Calculated properties

Task: estimate the DFT (PBEsol) result for a (100)-oriented surface of monoclinic Al$_{3}$PAs$_{2}$ in C2 (17.8 Å thick layer).
Answer: CBM depth below vacuum 4.6 eV

Task: estimate the DFT (PBEsol) result for a (100)-oriented surface of tetragonal YCu$_{4}$Zn$_{2}$ in I4/mmm (15.9 Å thick layer).
Answer: electron work function 4.3 eV

Task: estimate the r2SCAN meta-GGA result for a (10$\bar{1}$1)-oriented surface of rhombohedral Co$_{2}$NiCu$_{2}$ in R$\bar{3}$m (4.3 Å thick layer).
Answer: γ$_{surf}$ 2.2 J/m²

Q: What does HSE06 hybrid DFT give for Ge substituting for Sn in SrSn2As2 in R-3m (1 in 14)?
A: The calculated width of the largest electronic gap close to E$_{F}$ is 0.255 eV and the calculated ε(lowest unoccupied) − ε(highest occupied) is 0.255 eV.